| Formula | Space group | Method | Result |
|---|---|---|---|
| fcc cadmium metal | - | PBE | mean density of states in a window of roughly ±0.2 eV centred on EF 0.374 states/eV per atom; elastic stiffness coefficient c11 65.49 GPa; elastic stiffness coefficient c12 33.93 GPa; elastic stiffness coefficient c44 -2.29 GPa |
| trigonal Hg₂STe | P3m1 | PBEsol | polycrystalline shear modulus in the Voigt-Reuss-Hill approximation 12.65 GPa; modulus of elasticity (Hill average) 34.87 GPa; elastic stiffness coefficient c11 63.96 GPa; elastic stiffness coefficient c12 41.05 GPa; elastic stiffness coefficient c13 34.17 GPa; elastic stiffness coefficient c33 82.37 GPa |